Simulation summary

According to RPBE on rescaled rev-vdW-DF2 geometries, interstitial B in the subsurface of Al-terminated NiAl(100) (B coverage of 1.5 atoms/nm², most favorable site 2.15 to 4.3 Å beneath the surface) (remark: the same calculation in rev-vdW-DF2 missed its lab check on pure metals; run without spin, though it may be magnetic) has an E − E(B on surface) of 2.44 eV.